We ran r²SCAN on MgSb$_{2}$O$_{6}$ [P$\bar{3}$1m] and found that its mean electron mass is 0.33 m_e. We ran DFT-LDA on Zr$_{2}$Cu$_{2}$GeSiSb$_{2}$ [P$\bar{4}$m2] and found that its density of states within about 0.2 eV of the Fermi level is 0.224 states/eV per atom. When Ga2As2Se3Te3 [P2/m] (on the lattice of Ga2Sb2Se3Te3) is calculated with rVV10, the elastic Debye temperature is 151.3 K. We ran SevenNet-0+D3(BJ) (machine-learned potential) on Cd4Sn4PNAs6 [P1] and found that its bulk modulus is 54 GPa. We ran PBEsol+DMFT on LaVMnP$_{2}$ [I$\bar{4}$m2] and found that its largest lasting moment of a d shell in the paramagnet is 1.539 μB, its largest instantaneous moment of a d shell is 2.422 μB and its mass enhancement of the quasiparticles is 2.382. We ran rev-vdW-DF2 on InZnI$_{3}$ [C2/m] and found that its computed smallest direct gap is 2.418 eV. We ran r²SCAN on Ba$_{2}$CoAuN [P4/mmm] (-1% biaxial strain in the (001) plane) and found that its volume is 23.0 Å³/atom. When F [I4/m] is calculated with vdW-DF-cx (remark: doubtful), the mean electron mass is 4.09 m_e.